rev-vdW-DF2 predicts that the reaction Ni(CH2CHCH2)(Cp)* → Ni(CH2CHCH)(Cp)* + H* on Al/Ni-terminated NiAl(110) precovered with 10.7 H per nm² (0.94 nm² cell) (remark: the barrier may be too high, as the path starts above the reactants' lowest state) has a r(C···H) of the scissile bond in the transition structure of 1.86 Å, a modulus of the imaginary harmonic frequency of the transition structure on a rigid slab of 452 cm^-1, a transition-state net Bader charge of the adsorbate of -0.88 e and a ΔE_ZPE‡ for the forward reaction of -0.15 eV.
rev-vdW-DF2 gives the reaction SiCl4* → SiCl3* + Cl* on Si-terminated tetragonal WSi2(112) precovered with 7.2 N per nm² (1.24 nm² cell) (remark: this method missed its lab check on clean surfaces' barriers; the surface itself rearranges; the barrier may be too high, as the path starts above the reactants' lowest state; the saddle has no imaginary mode on a rigid slab; the layer rearranges into a higher form than its reference, and a lower one may exist) an activation energy from the adsorbed reactant of 1.35 eV and a transition-state energy relative to the separately adsorbed products of 2.58 eV.
transition-state theory with Eckart tunneling on ωB97M-V//ωB97X-D3(BJ) predicts that the gas-phase reaction MoH2Cp2 + Si(OCH3)(OSiH3)3 → MoH(OSi(OSiH3)3)Cp2 + CH4 (second reactant: a molecular model of a methoxy group; surface modeled: silica) (remark: not checked against measurements) has a log10 of the ratio of reaction rate to collision rate at 100 °C in the high-pressure limit of -45.8, a log10 of the ratio of reaction rate to collision rate at 200 °C in the high-pressure limit of -37.8, a log10 of the ratio of reaction rate to collision rate at 300 °C in the high-pressure limit of -32.5 and a log10 of the ratio of reaction rate to collision rate at 400 °C in the high-pressure limit of -28.7.
r2SCAN+rVV10 gives the band of the Hf-O stretch of O bonded to three Hf (mixed with the antisymmetric Hf-O stretch of OH bonded to two Hf; antisymmetric Hf-O stretch of O bonded to three Hf; the higher in wavenumber of 2 such; one mode per cell) at the reacting site after the step O-H* + O-HfCl3* → (O)2HfCl2* + HCl (earlier: HfCl4 binds at O-H and loses Cl as HCl; one surface proton had also moved) on hydroxylated monoclinic HfO2(001), with 7.6 bridging OH per nm² (1.1 nm² cell) (remark: such values missed their lab check in r2SCAN+rVV10; the product may have lower forms; less sure, as it couples to atoms that were held) a harmonic frequency ω of 450 cm^-1.
HSE06 on r2SCAN geometries predicts that the metal atom (of those within 4 Å) whose 1s level changes most at an O vacancy (charge +2) in amorphous indium gallium oxide with an atomic In:Ga ratio of 2:1 (remark: such values missed their lab check, which had only other elements; a learned potential made the glass; some sites include a lasting rearrangement of the glass) has a ¹¹⁵In C_Q magnitude (mean of the 5 sites with 6 O neighbors) of 201 MHz.
RPBE//r2SCAN+rVV10 gives initially clean, siloxane-terminated α-quartz SiO2(0001) with 4.9 O/nm² replaced by Cl (2 Cl per O) (1.44 nm² cell) (remark: a rebuilt layer, which a real surface needn't reach) a ΔV_vac relative to the unmodified surface, referenced to the bulk-like potential in the slab interior of 0.12 eV.
r2SCAN meta-GGA predicts that Ge at the Rh/SiO2 coincidence phase boundary, (111) plane of Rh against the O-terminated (0001) plane of α-quartz SiO2 (substituting for Rh 1.1 Å from the interface plane, one solute atom per 0.81 nm², matched at 13:4 surface cells, rotated by 13.9°, SiO2 strained by -1.5% and -1.5%) (remark: not checked against measurements; an idealized interface, with no sites tried inside the SiO2; may depend strongly on the coverage) has a segregation energy relative to a substitutional site in bulk Rh (negative = favorable segregation) of -0.38 eV.
r2SCAN meta-GGA predicts that amorphous Ru50Ta50 with one Ta atom replaced by Sb (mean over sites) (remark: not checked against measurements; a learned potential made the glass; only 2 sites gave a value; sites were chosen for an easy hop of the host's atom) has a migration barrier into a neighboring Ta vacancy of 0.42 eV.
ωB97M-V/C-PCM//B3LYP-D4 predicts that the aqueous-phase hydrolysis of the Si-O linkage by H3O⁺ in the Si(OH)F2-OSiH3 cluster representing SiO2 (4 further explicit waters, etchant at 1 mol/L, associative path) (remark: this method missed its lab check; probably too high, as the hydronium must stay beside the bond) has a Δ‡G at 25 °C (greatest increase from the reactants or any preceding local minimum) of 69.1 kJ/mol and a log10(k_Eyring/s⁻¹) per bond at 25 °C with 1 mol/L etchant of 0.7.
HSE06 hybrid DFT gives Be substituting for Bi (Be_Bi) in ferroelectric SBT (remark: a further charge may be stable; not checked against measurements) a highest stable charge state of 3 e and a lowest stable charge state of -1 e.
RPBE gives an isolated Cr adatom at the A-type step (square microfacet) of Ni(111) (remark: the same calculation in r2SCAN+rVV10 missed its lab check on metal adatoms) a ΔE_ads at the bottom of the step, from the free atom (negative for exothermic adsorption) of -3.036 eV.
r2SCAN ΔSCF predicts that an O atom (neighbours Zn at 1.96 Å (which has 4 O), Zn at 1.96 Å (4 O), Zn at 1.98 Å (4 O), In at 2.14 Å (6 O); 2.92 Å from the defect) at an O vacancy holding one H (charge -1; as H on metal; the missing O was bonded to 2 In and 2 Zn; nearest metals Zn at 1.7 Å, Zn at 1.9 Å, In at 2.4 Å, Zn at 2.5 Å and Ga at 3.2 Å) in amorphous In-Ga-Zn oxide (In:Ga:Zn = 3:1:1) (remark: not checked against measurements; a learned potential made the glass; it may ionize in a larger cell; metals trap two of the electrons, and in HSE06 such forms are almost never as stable as charge +1; includes a lasting rearrangement of the glass; without the cell's charged background, about 0.2 eV higher per unit of positive charge) has a core-electron binding energy shift ΔCEBE of O 1s from the O mean in the defect-free film of 0.43 eV.
LAK on r2SCAN geometries predicts that a Ga atom (bonded to 4 O; 3.61 Å from the defect) at an O vacancy (charge +2; the missing O was bonded to 1 In, 1 Ga and 1 Zn; nearest metals Zn at 2.4 Å, Ga at 2.8 Å, In at 2.9 Å, Ga at 3.1 Å and Ga at 3.2 Å) in a-In–Ga–Zn–O with cation ratio In:Ga:Zn = 1:2:1 (remark: such values missed their lab check; a learned potential made the glass) has a gallium-71 quadrupolar coupling C_Q of 9.7 MHz.
r2SCAN meta-GGA gives an O atom (bonded to 1 In and 2 Ga; 2.29 Å from the defect) at an O vacancy holding one H (charge -1; as H on metal; the missing O was bonded to 1 In, 1 Ga and 2 Zn; nearest metals In at 1.6 Å, Ga at 1.6 Å, Zn at 2.5 Å, Ga at 2.9 Å and Zn at 2.9 Å) in amorphous In-Ga-Zn oxide (In:Ga:Zn = 1:1:2) (remark: not checked against measurements; a learned potential made the glass; metals trap two of the electrons, and in HSE06 such forms are almost never as stable as charge +1; without the cell's charged background, about 0.2 eV higher per unit of positive charge; with the core hole its sign may differ) an initial-state O 1s core-level shift (CLS) from the mean O binding energy in the defect-free film of -0.34 eV and an O 1s BE shift (initial state only, same atom, defective minus pristine) of -0.57 eV.
LAK on r2SCAN geometries gives a Zn atom (bonded to 3 O; to 4 O without the defect; 2.53 Å from the defect) at an O vacancy (charge 0; the missing O was bonded to 2 Ga and 1 Zn; nearest metals Ga at 1.5 Å, Ga at 1.7 Å, Zn at 2.5 Å, Ga at 3.5 Å and Ga at 3.8 Å) in amorphous gallium zinc oxide with an atomic Ga:Zn ratio of 1:1 (remark: such values missed their lab check; a learned potential made the glass) a ⁶⁷Zn quadrupole coupling C_Q (eQV_zz/h) of 46.1 MHz.
r2SCAN-D4/SMD//B3LYP-D4 predicts that HF-mediated aqueous cleavage of the Hf-O bond, doped/mixed HfO2 cluster model Hf(OH)3-OY(OH)2(H2O) (3 further explicit waters, etchant at 1 mol/L, a path on which the metal first binds the new group) (remark: this method missed its lab check; the change with temperature is unreliable; a structure keeps a stray imaginary mode; the metal has fewer neighbors than in many solids, so may react far more easily than its film; the metal may hold too few waters; ωB97M-V's barriers on metals are below measured ones; forms with a further bridge, which can be much lower, were left out) has a log10(k_Eyring/s⁻¹) per bond at 80 °C with 1 mol/L etchant of 5.4.
RPBE//rev-vdW-DF2 gives the reaction AlCl3* → AlCl2* + Cl* on Al-terminated θ-CuAl2(001) precovered with 3.8 (Cp) per nm² (1.83 nm² cell) (remark: the surface itself rearranges; the layer rearranges into a higher form than its reference, and a lower one may exist; the search may have missed a lower arrangement of the layer; only an estimate, as no saddle converged) an activation energy from the adsorbed reactant of 2.16 eV.
PBE0-D3(BJ)//ωB97X-D3(BJ) predicts that the gas-phase addition Mo((CH3)3CN)2Cl2 + CH3OH → Mo((CH3)3CNH)((CH3)3CN)(CH3O)Cl2 (remark: not checked against measurements) has an enthalpy barrier at 298 K with respect to the free reactants on the singlet potential energy surface of 34.3 kJ/mol.
PBEsol (partly with r2SCAN force constants) + T-matrix and Boltzmann transport predicts that Rh on Si's site in zinc-blende GeSi (F-43m) (ordered model, neutral, 1 unpaired electron, 1e20 defects/cm³) (remark: the same calculation in r2SCAN missed its lab check; leaves out scattering by the defect's spin or reorientation; rough, as its electronic state depends on the k-points; the real, disordered material conducts heat much less well) has a phonon thermal conductivity at 300 K with mean free paths limited to 20 nm by boundary scattering of 6.65 W/mK, a phonon thermal conductivity at 300 K with mean free paths limited to 100 nm by boundary scattering of 12.1 W/mK and a phonon thermal conductivity at 300 K with mean free paths limited to 1000 nm by boundary scattering of 17.4 W/mK.
r2SCAN ΔSCF on r2SCAN+rVV10 geometries predicts that a C atom (bonded to 3 H and Al, and to Si of the surface) of intact adsorbed AlMe2(OiPr) on bare (0001)-oriented β-Si3N4 surface (coverage 0.67 per nm²) (remark: its lab check passed, but had no case like this; the surface is metastable, as it has a lower form; at best metastable, as a reacted form is lower) has a C 1s binding energy (referenced to the vacuum level of the adsorbate-free surface, calibrated to one measured line) of 291.16 eV.
TASK predicts that V_O with 2 added H near the a-SiO2/a-InGaZnO4 interface (3.1 Å into the amorphous InGaZnO4 from interface 2) (remark: one site in one model; the passivant doesn't stay bonded at the defect; an unsure charge correction; the same calculation in HSE06 missed its lab check) has a thermodynamic transition level ε(+4/+2) relative to the valence band maximum of amorphous InGaZnO4 of 1.33 eV.
r2SCAN ΔSCF gives an In atom (neighbours O at 2.03, 2.11, 2.13, 2.18 and 2.19 Å; nearest metal Ga at 3.18 Å; 2.44 Å from the defect) at an O vacancy (charge +2; the missing O was bonded to 2 In and 2 Ga; nearest metals Ga at 2.3 Å, In at 2.4 Å, Ga at 2.4 Å, In at 2.4 Å and Ga at 3.3 Å) in amorphous indium gallium oxide with an atomic In:Ga ratio of 1:2 (remark: not checked against measurements; a learned potential made the glass; without the cell's charged background, about 0.2 eV higher per unit of positive charge) a core-electron binding energy shift ΔCEBE of In 3d from the In mean in the defect-free film of 0.10 eV.
r2SCAN+rVV10 on rev-vdW-DF2 geometries predicts that an ordered monolayer of the phosphonic acid C12H11O3P (R-PO(OH)2 → RPO3H* + H*, R = biphenyl-4-yl, H* on a surface anion) on adsorbate-free rutile-type TiO2(110) (5.23 molecules per nm², 2 per cell) (remark: this kind of calculation missed its lab check; sensitive to the slab's thickness; such changes were mostly too negative; not every molecule is bonded to the surface; protons moved, so the layer isn't quite the equation's product) has a work function change upon coating (vacuum level shift, no band bending) of -1.80 eV.
HSE06 hybrid DFT predicts that Hf substituting for Al neighboring a vacant N site (Hf_Al–Va_N) in wurtzite aluminum nitride (in its lowest form at each charge) (remark: not checked against measurements) has a shift of the defect formation energy on -1.5% hydrostatic volume change, q = -1, Fermi level pinned at the valence band maximum of 138 meV, a shift of the defect formation energy on +1.5% hydrostatic volume change, q = -1, Fermi level pinned at the valence band maximum of -143 meV, a ΔE_form (-2% biaxial strain, (001) plane, q = -1, EF at VBM) of 393 meV, a ΔE_form (+2% biaxial strain, (001) plane, q = -1, EF at VBM) of -532 meV, a formation energy at -1% strain under [100] uniaxial stress relative to the unstrained crystal, charge state -1, energetically most favourable orientation, Fermi level at the valence band maximum of 61 meV and a formation energy at +1% strain under [100] uniaxial stress relative to the unstrained crystal, charge state -1, energetically most favourable orientation, Fermi level at the valence band maximum of -130 meV.
r2SCAN with a full core hole gives an O atom (neighbours Ga at 1.91 Å (which has 5 O), In at 2.07 Å (5 O), In at 2.17 Å (5 O); 2.17 Å from the defect) at an O vacancy (charge 0; the missing O was bonded to 3 In and 1 Ga; nearest metals In at 1.8 Å, In at 2.0 Å, Ga at 2.1 Å, In at 2.7 Å and Ga at 3.7 Å) in amorphous In-Ga oxide (In:Ga = 3:1) (1 eV broadening, energy scale calibrated to ZnO's measured peak) (remark: such values missed their lab check; a learned potential made the glass; it may ionize in a larger cell) an O K-edge absorption onset at a cross section of 0.25 Mb of 530.92 eV, an O K-edge absorption centroid position in the 528–548 eV window of 538.15 eV, an oxygen K-edge absorption peak energy (1st of 4 peaks) of 533.2 eV, a photon energy of O K-edge absorption peak 2 of 4 of 536.4 eV, a hν at O K-edge XAS peak 3 of 4 of 538.9 eV and an E_peak (O K-edge XAS, peak 4 of 4) of 546.3 eV.
r2SCAN+rVV10 gives a rearranged form of fluorinated α-Al2O3(1-102), with terminal F and bridging F, after adsorbing 4.9 HF per nm² (1.22 nm² cell) (remark: a rebuilt layer, which a real surface needn't reach; from a provisional projection) an arithmetic mean of the H-O ICOHP over added H atoms bonded to 1 O of -9.16 eV and a mean ICOBI per H–O bond, added H with 1 O neighbours of 0.76.
HSE06 on r2SCAN geometries gives an O atom (bonded to 4 Zn; 2.75 Å from the defect) at an O vacancy with one H 3.7 Å away (charge -1; as H on metal; the missing O was bonded to 1 In, 1 Ga and 2 Zn; the metals nearest to the vacant site are Zn at 1.6 Å, In at 2.0 Å, In at 2.2 Å, Zn at 2.3 Å and Ga at 3.0 Å) in amorphous In-Ga-Zn oxide (In:Ga:Zn = 4:2:3) (remark: such values missed their lab check; a learned potential made the glass; it may ionize in a larger cell; metals trap two of the electrons, and in HSE06 such forms are almost never as stable as charge +1) an oxygen-17 quadrupolar coupling C_Q of 0.52 MHz.
HSE06 hybrid DFT gives Fe substituting for Si (Fe_Si) in 3C-silicon carbide (No. 216) (3C polytype, charge -1, spin 5/2, about Td symmetry, nucleus: Fe with 4 C at 2.00 to 2.01 Å, part of the defect and with the most spin) an atomic spin population (Voronoi partitioning) of 3.949 electrons, a site-projected net spin of s character (PAW sphere) of 0.022 electrons, a PAW-sphere p spin population of the atom of 0.139 electrons and a d contribution to the site's PAW-sphere spin magnetisation of 3.643 electrons.
HISS predicts that missing oxygen atom in amorphous In-La oxide with an In-to-La atomic ratio of 5:1 (mean over sites) (remark: a learned potential made the glass; not checked against measurements; some of its traps are shallow in r2SCAN, and may ionise in a larger cell; at some sites another trap is over 1 eV lower) has a transition level ε(2+/0) measured down from the CBM of -0.14 eV, an energy of the conduction band minimum relative to the (+2/0) transition level, after any downhill hop at each charge of -0.26 eV and an ε(+2/0) below the CBM, with both charge states at the same site of -0.02 eV.
r2SCAN meta-GGA predicts that Sb solute atom at a CSL interface of Mo(110) and Ru(0001) (one solute atom per 1.05 nm², matched at 15:16 surface cells, rotated by 24.7°, Ru strained by 3% and 0.9%) (remark: not checked against measurements; an idealized interface, with no sites tried inside the Ru) has an E_seg^FS, solute from a bulk substitutional site in Mo to the Mo fracture surface (negative = binding) of -2.80 eV.
G0W0@ωB97X-D3(BJ)//ωB97X-D3(BJ) predicts that gaseous InMe2(vinyl) (name: dimethyl(vinyl)indium) (remark: not checked against measurements) has an electron binding energy of occupied level 8, numbered downward from the highest with degenerate levels taken together of 21.5 eV, an electron binding energy of occupied level 9, numbered downward from the highest with degenerate levels taken together of 23.5 eV, an electron binding energy of occupied level 10, numbered downward from the highest with degenerate levels taken together of 23.8 eV, an electron binding energy of occupied level 11, numbered downward from the highest with degenerate levels taken together of 24.0 eV and an electron binding energy of occupied level 12, numbered downward from the highest with degenerate levels taken together of 24.1 eV.
r2SCAN+rVV10 on rescaled rev-vdW-DF2 geometries predicts that inward diffusion of H at the Al-terminated Al3Ti(110) surface (the most weakly bound atom of an adsorbed layer of 10.0 H atoms/nm² (7 per cell), with the others left on the surface, from its most stable site on the surface to that up to 2.15 Å deep) (remark: not checked against measurements) has an overall energy barrier without zero-point correction of 0.47 eV.